amorphous Al3O3N network, reaction Al-N + HCl → Al-Cl + H-N of one molecule with one Al-N bond, at one 1.87 Å bond picked for a low transition state, with the attacked Al bonded to 2 O and 2 N, and the leaving N to 4 Al at angles of 82°, 110° and 156° to the bond by r2SCAN+rVV10 (remark: a learned potential made the glass; the molecule falls apart with no barrier) → calculated HOMO–LUMO gap of the product cell at Γ 3.75 eV